Within DFT-r2SCAN, F on O's site in amorphous In-Ga-Zn oxide (In:Ga:Zn = 2:1:2) (charge -1, as a fluoride ion, with two electrons trapped near it, with F bonded to Zn at 1.97 Å, Zn at 2.19 Å, In at 2.36 Å) (remark: a learned potential made the glass; in a larger cell the conduction band may take its electrons) is found to have a largest harmonic vibrational wavenumber with only the defect atoms free to move of 378 cm-1 and a Bader charge q_Bader of that F of -0.81 e.

Within HSE06 ΔSCF on r2SCAN+rVV10 geometries, a C atom (bonded to 2 H, C and S) of intact adsorbed EtSH on aminated m-HfO2(001) with 3.8 bridging NH2/nm² and 3.8 bridging OH/nm² (surface coverage 0.95 nm⁻²) (remark: its lab check passed, but had no case like this; the surface is metastable, as it has a lower form) is found to have a C 1s BE (vs. E_vac of the adsorbate-free surface, one-point calibration to experiment) of 290.74 eV.

Within rev-vdW-DF2, Ni(CH3N(CH2)CH2CH2N(CH3)CH3)Cl2 adsorbed at the Ni/Si-terminated (111) face of NiSi (remark: some starts fell apart, so it may be short-lived) is found to have an intra-adsorbate C–C bond length of 1.53 Å, an internal Ni-N bond length of the adsorbate of 2.14 Å and a maximum Ni-Cl bond length within the adsorbate of 2.53 Å.

the gas-phase dissociative ionization e⁻ + SbHMe2 → SbMe2 + H⁺ + 2 e⁻ was studied in CCSD(T)//ωB97X-D3(BJ) (remark: not checked against measurements), where its thermochemical threshold Eth(0 K) equals 16.40 eV.